At the r2SCAN level, La3Pd2Cu9 (Immm) shows an electrons per atom (filled shells, La 5d) of 2.5, a band centre from the Fermi level (filled shells, La 5d) of -2.67 eV, an electrons per atom (filled shells, La 4f) of 0.2, a band centre from the Fermi level (filled shells, La 4f) of -2.23 eV, an electrons per atom (filled shells, Pd 4d) of 9.4 and a band centre from the Fermi level (filled shells, Pd 4d) of -3.17 eV. According to r2SCAN, Na5GaGe2 (No. 11) has an electrons per atom (filled shells, Ga 4s) of 1.2, a band centre from the valence band top (filled shells, Ga 4s) of -6.52 eV, an electrons per atom (filled shells, Ga 4p) of 2.3, a band centre from the valence band top (filled shells, Ga 4p) of -2.74 eV, an electrons per atom (filled shells, Ge 4s) of 1.5 and a band centre from the valence band top (filled shells, Ge 4s) of -7.59 eV. At the r2SCAN level, Sc2MnRu5B2 (No. 127) shows an electrons per atom (filled shells, Sc 3d) of 1.8, a band centre from the Fermi level (filled shells, Sc 3d) of -2.20 eV, an electrons per atom (filled shells, Mn 3d) of 5.5, a band centre from the Fermi level (filled shells, Mn 3d) of -2.56 eV, an electrons per atom (filled shells, Ru 4d) of 7.3 and a band centre from the Fermi level (filled shells, Ru 4d) of -2.48 eV. According to r2SCAN, Sr2NiPd4Ge3 (No. 115) has an electrons per atom (filled shells, Ni 3d) of 8.9, a band centre from the Fermi level (filled shells, Ni 3d) of -1.38 eV, an electrons per atom (filled shells, Pd 4d) of 9.3, a band centre from the Fermi level (filled shells, Pd 4d) of -3.52 eV, an electrons per atom (filled shells, Ge 4s) of 1.5 and a band centre from the Fermi level (filled shells, Ge 4s) of -8.82 eV. According to r2SCAN, Ti2Ge3 (No. 64) has an electrons per atom (filled shells, Ti 3d) of 3.0, a band centre from the Fermi level (filled shells, Ti 3d) of -1.70 eV, an electrons per atom (filled shells, Ge 4s) of 1.5, a band centre from the Fermi level (filled shells, Ge 4s) of -8.46 eV, an electrons per atom (filled shells, Ge 4p) of 2.7 and a band centre from the Fermi level (filled shells, Ge 4p) of -3.11 eV. At the r2SCAN level, Tm2NiSn6 (Cmmm) shows an electrons per atom (filled shells, Sn 5p) of 2.7 and a band centre from the Fermi level (filled shells, Sn 5p) of -3.16 eV. At the r2SCAN level, Zr5TiCo6 (C2/m) shows an electrons per atom (filled shells, Zr 4d) of 3.2, a band centre from the Fermi level (filled shells, Zr 4d) of -2.17 eV, an electrons per atom (filled shells, Ti 3d) of 2.9, a band centre from the Fermi level (filled shells, Ti 3d) of -2.17 eV, an electrons per atom (filled shells, Co 3d) of 7.9 and a band centre from the Fermi level (filled shells, Co 3d) of -1.97 eV. At the r2SCAN level, BaGe (Cmcm) shows an electrons per atom (filled shells, Ba 5p) of 6.0, a band centre from the Fermi level (filled shells, Ba 5p) of -14.23 eV, an electrons per atom (filled shells, Ge 4s) of 1.6, a band centre from the Fermi level (filled shells, Ge 4s) of -8.16 eV, an electrons per atom (filled shells, Ge 4p) of 3.5 and a band centre from the Fermi level (filled shells, Ge 4p) of -2.13 eV. At the r2SCAN level, Hf2CoIrSb2 (No. 6) shows an electrons per atom (filled shells, Sb 5s) of 1.5, a band centre from the valence band top (filled shells, Sb 5s) of -10.27 eV, an electrons per atom (filled shells, Sb 5p) of 3.6 and a band centre from the valence band top (filled shells, Sb 5p) of -3.76 eV. At the r2SCAN level, Rb4AuSb (No. 15) shows an electrons per atom (filled shells, Rb 4p) of 6.0, a band centre from the valence band top (filled shells, Rb 4p) of -12.37 eV, an electrons per atom (filled shells, Au 5d) of 9.9, a band centre from the valence band top (filled shells, Au 5d) of -3.48 eV, an electrons per atom (filled shells, Sb 5s) of 1.8 and a band centre from the valence band top (filled shells, Sb 5s) of -7.28 eV. According to r2SCAN, PtAuSn2 (Pmmn) has an electrons per atom (filled shells, Pt 5d) of 9.1, a band centre from the Fermi level (filled shells, Pt 5d) of -3.78 eV, an electrons per atom (filled shells, Au 5d) of 9.7, a band centre from the Fermi level (filled shells, Au 5d) of -4.52 eV, an electrons per atom (filled shells, Sn 5s) of 1.6 and a band centre from the Fermi level (filled shells, Sn 5s) of -7.32 eV. At the r2SCAN level, Sr2GaTaO6 (Fm-3m) shows an electrons per atom (filled shells, O 2p) of 5.1 and a band centre from the valence band top (filled shells, O 2p) of -2.15 eV. According to r2SCAN+rVV10, PSe3Cl (No. 4) has an electrons per atom (filled shells, P 3p) of 2.8, an electrons per atom (filled shells, Se 4p) of 4.2, a band centre from the valence band top (filled shells, Se 4p) of -2.33 eV, an electrons per atom (filled shells, Cl 3p) of 5.2 and a band centre from the valence band top (filled shells, Cl 3p) of -3.86 eV. According to r2SCAN, Sr3Sn4Sb (No. 140) has an electrons per atom (filled shells, Sn 5s) of 1.6, a band centre from the Fermi level (filled shells, Sn 5s) of -6.87 eV, an electrons per atom (filled shells, Sn 5p) of 3.0, an electrons per atom (filled shells, Sb 5s) of 1.8, a band centre from the Fermi level (filled shells, Sb 5s) of -8.24 eV and an electrons per atom (filled shells, Sb 5p) of 4.6. At the r2SCAN+rVV10 level, Ba3EuBr4F4 (No. 99) shows an electrons per atom (filled shells, Br 4p) of 5.6, a band centre from the valence band top (filled shells, Br 4p) of -4.88 eV, an electrons per atom (filled shells, F 2p) of 5.6 and a band centre from the valence band top (filled shells, F 2p) of -6.98 eV. At the r2SCAN level, TiMo2GaC2 (P63/mmc) shows an electrons per atom (filled shells, Ga 4p) of 2.1, a band centre from the Fermi level (filled shells, Ga 4p) of -3.84 eV, an electrons per atom (filled shells, C 2p) of 3.2 and a band centre from the Fermi level (filled shells, C 2p) of -4.59 eV. According to r2SCAN, InAl2N3 (No. 9) has an electrons per atom (filled shells, N 2p) of 4.4 and a band centre from the valence band top (filled shells, N 2p) of -2.23 eV. At the r2SCAN level, SrIrAl6 (P4/mmm) shows an electrons per atom (filled shells, Ir 5d) of 8.3, a band centre from the Fermi level (filled shells, Ir 5d) of -3.08 eV, an electrons per atom (filled shells, Al 3p) of 2.2 and a band centre from the Fermi level (filled shells, Al 3p) of -3.07 eV. According to r2SCAN+rVV10, K3TlPa2Se6 (No. 12) has an electrons per atom (filled shells, K 3p) of 6.0, a band centre from the valence band top (filled shells, K 3p) of -14.55 eV, an electrons per atom (filled shells, Tl 6s) of 1.9, a band centre from the valence band top (filled shells, Tl 6s) of -4.73 eV, an electrons per atom (filled shells, Tl 6p) of 1.0 and an electrons per atom (filled shells, Pa 6d) of 2.4. According to r2SCAN+rVV10, Pb6PoS5 (No. 12) has an electrons per atom (filled shells, Pb 6s) of 1.9, a band centre from the valence band top (filled shells, Pb 6s) of -7.61 eV, an electrons per atom (filled shells, Pb 6p) of 1.6, an electrons per atom (filled shells, Po 6p) of 4.3, a band centre from the valence band top (filled shells, Po 6p) of -2.11 eV and an electrons per atom (filled shells, S 3p) of 4.7. According to r2SCAN, MgPd8Au2 (No. 12) has an electrons per atom (filled shells, Pd 4d) of 9.4, a band centre from the Fermi level (filled shells, Pd 4d) of -2.33 eV, an electrons per atom (filled shells, Au 5d) of 9.7 and a band centre from the Fermi level (filled shells, Au 5d) of -4.01 eV. According to r2SCAN+rVV10, Na2Pb3PuSe6 (No. 12) has an electrons per atom (filled shells, Pb 6s) of 1.9, a band centre from the valence band top (filled shells, Pb 6s) of -7.01 eV, an electrons per atom (filled shells, Pb 6p) of 1.6, an electrons per atom (filled shells, Pu 6d) of 2.4, an electrons per atom (filled shells, Pu 5f) of 5.1 and a band centre from the valence band top (filled shells, Pu 5f) of -1.39 eV. According to r2SCAN, Pt2ZrGe (Cmcm) has an electrons per atom (filled shells, Ge 4p) of 3.0 and a band centre from the Fermi level (filled shells, Ge 4p) of -4.72 eV. According to r2SCAN, LiAcUO5 (No. 15) has an electrons per atom (filled shells, Ac 6d) of 1.0, a band centre from the valence band top (filled shells, Ac 6d) of -2.48 eV, an electrons per atom (filled shells, Ac 5f) of 0.4, a band centre from the valence band top (filled shells, Ac 5f) of -1.86 eV, an electrons per atom (filled shells, U 6d) of 1.7 and a band centre from the valence band top (filled shells, U 6d) of -3.27 eV. According to r2SCAN+rVV10, C10H16ClN3O3 (P-1) has an electrons per atom (filled shells, N 2p) of 2.8, a band centre from the valence band top (filled shells, N 2p) of -6.89 eV, an electrons per atom (filled shells, Cl 3p) of 5.7 and a band centre from the valence band top (filled shells, Cl 3p) of -1.60 eV. At the r2SCAN+rVV10 level, C17H16ClCuN3O2 (No. 4) shows an electrons per atom (filled shells, C 2p) of 2.7, a band centre from the valence band top (filled shells, C 2p) of -5.35 eV, an electrons per atom (filled shells, O 2p) of 4.7, a band centre from the valence band top (filled shells, O 2p) of -4.23 eV, an electrons per atom (filled shells, Cl 3p) of 5.7 and a band centre from the valence band top (filled shells, Cl 3p) of -1.80 eV. According to r2SCAN+rVV10, KPbPS4 (No. 11) has an electrons per atom (filled shells, K 3p) of 6.0, a band centre from the valence band top (filled shells, K 3p) of -12.92 eV, an electrons per atom (filled shells, Pb 6s) of 2.0, a band centre from the valence band top (filled shells, Pb 6s) of -6.42 eV, an electrons per atom (filled shells, Pb 6p) of 1.4 and an electrons per atom (filled shells, P 3p) of 2.8. According to r2SCAN, double perovskite Sr2InOsO6 has an electrons per atom (filled shells, In 5s) of 0.5, a band centre from the valence band top (filled shells, In 5s) of -7.09 eV, an electrons per atom (filled shells, In 5p) of 0.7, a band centre from the valence band top (filled shells, In 5p) of -4.99 eV, an electrons per atom (filled shells, Os 5d) of 5.2 and a band centre from the valence band top (filled shells, Os 5d) of -4.43 eV. At the r2SCAN level, argyrodite Li6O(PO4)Br shows an electrons per atom (filled shells, P 3p) of 1.1, a band centre from the valence band top (filled shells, P 3p) of -5.34 eV, an electrons per atom (filled shells, O 2p) of 5.2, a band centre from the valence band top (filled shells, O 2p) of -2.42 eV, an electrons per atom (filled shells, Br 4p) of 5.7 and a band centre from the valence band top (filled shells, Br 4p) of -1.31 eV. According to r2SCAN+rVV10, GdAt2Cl (No. 12) has an electrons per atom (filled shells, Gd 5d) of 1.7, an electrons per atom (filled shells, Gd 4f) of 7.1, a band centre from the valence band top (filled shells, Gd 4f) of -4.99 eV, an electrons per atom (filled shells, At 6p) of 5.2, a band centre from the valence band top (filled shells, At 6p) of -1.45 eV and an electrons per atom (filled shells, Cl 3p) of 5.4. According to r2SCAN, FeCo3Si4 (R3) has an electrons per atom (filled shells, Fe 3d) of 7.1, a band centre from the Fermi level (filled shells, Fe 3d) of -2.18 eV, an electrons per atom (filled shells, Co 3d) of 8.0, a band centre from the Fermi level (filled shells, Co 3d) of -2.49 eV, an electrons per atom (filled shells, Si 3p) of 2.8 and a band centre from the Fermi level (filled shells, Si 3p) of -5.44 eV. At the r2SCAN+rVV10 level, CsLaCdS3 (No. 63) shows an electrons per atom (filled shells, Cs 5p) of 6.0, a band centre from the valence band top (filled shells, Cs 5p) of -7.29 eV, an electrons per atom (filled shells, La 5d) of 1.8, an electrons per atom (filled shells, La 4f) of 0.2, a band centre from the valence band top (filled shells, La 4f) of -0.64 eV and an electrons per atom (filled shells, Cd 4d) of 10.